{"compound": "IIn2Sb", "space_group": "P63mc, No. 186", "system": "isolated sheet, layer count 3", "method": "r2SCAN+D3(BJ)", "energy of cleavage [J m-2]": 0.2}
{"compound": "beta-O5V2", "space_group": "P21/m, No. 11", "system": "isolated sheet, 1L", "method": "PBE+D3(BJ)", "energy of cleavage [J m-2]": 0.3}
{"compound": "HfS4V", "space_group": "P2/m, No. 10", "system": "isolated sheet, layer count 2", "method": "PBE+D3(BJ)", "energy of cleavage [J m-2]": 0.5}
{"compound": "Hf2Se6Zr", "space_group": "C2/m, No. 12", "system": "isolated sheet, layer count 2", "method": "PBE+D3(BJ)", "energy of cleavage [J m-2]": 0.4}
{"compound": "GaInSe2", "space_group": "C2/m, No. 12", "system": "isolated sheet, 1L", "method": "PET-OMat-S+D3(BJ) (machine-learned potential)", "energy of cleavage [J m-2]": 0.4}
{"compound": "Bi2Sb2S3Te3", "space_group": "Cm", "system": "sheet, 2 layers", "method": "PBE+D3(BJ)", "energy of cleavage [J m-2]": 0.4}
{"compound": "Bi2S3Sb2SeTe2", "space_group": "Pm, No. 6", "system": "isolated sheet, layer count 2", "method": "PBE+D3(BJ)", "energy of cleavage [J m-2]": 0.4}
{"compound": "Cd2ClP", "space_group": "P3m1, No. 156", "system": "isolated sheet, 1L", "method": "PBEsol+D3", "energy of cleavage [J m-2]": 0.4}
{"compound": "CdGeI4", "space_group": "Pm", "system": "sheet, 1 layer", "method": "MACE-MPA-0+D3(BJ) (machine-learned potential)", "energy of cleavage [J m-2]": 0.2}
{"compound": "Cl2HfN2Zr", "space_group": "R3m, No. 160", "system": "isolated sheet, layer count 2", "method": "SevenNet-l3i5+D3(BJ) (machine-learned potential)", "energy of cleavage [J m-2]": 0.3}
{"compound": "PtO2", "space_group": "P63mc", "system": "sheet, 1 layer", "method": "PBE+D3(BJ)", "energy of cleavage [J m-2]": 0.4}
{"compound": "3R-NbS2", "system": "isolated sheet, layer count 2", "method": "r2SCAN+D3(BJ)", "energy of cleavage [J m-2]": 0.5}